LDA run on Be4SiGe in R-3m finished: density of states within about 0.2 eV of the Fermi energy = 0.121 states/eV per atom
LDA run on MgZr₃Ti₂ in P4/mmm finished: density of states within about 0.2 eV of the Fermi energy = 1.062 states/eV per atom
r2SCAN+rVV10 run on FePdCu₂ in P4mm finished: density of states within about 0.2 eV of the Fermi energy = 0.485 states/eV per atom, average band velocity magnitude at EF = 5.129 10⁵ m/s, spin polarization near the Fermi level = -44.50 %, maximum spin magnetic moment on a single atom = 3.166 μB
r2SCAN run on BaZnGa3 in I-4m2 finished: density of states within about 0.2 eV of the Fermi energy = 0.332 states/eV per atom
BEEF-vdW run on RuWN in Imma finished: density of states within about 0.2 eV of the Fermi energy = 0.653 states/eV per atom
BLYP run on IrAuCu₂ in R3m, on the lattice of NiAuCu2 finished: density of states within about 0.2 eV of the Fermi energy = 0.677 states/eV per atom, average band velocity magnitude at EF = 4.180 10⁵ m/s
HSE06 run on Nb₂W₃ in R3̄m finished: density of states within about 0.2 eV of the Fermi energy = 0.415 states/eV per atom, shear modulus (VRH average) = 87.61 GPa, polycrystalline Young's modulus (Hill) = 237.1 GPa, elastic constant C11 = 381.4 GPa, elastic constant C12 = 198.1 GPa, elastic constant C13 = 228.5 GPa
LDA run on PtAu in P4/nmm finished: density of states within about 0.2 eV of the Fermi energy = 0.978 states/eV per atom, average band velocity magnitude at EF = 3.793 10⁵ m/s, relative energy E_rel vs. the CuPt-type polymorph = -5.17 meV atom⁻¹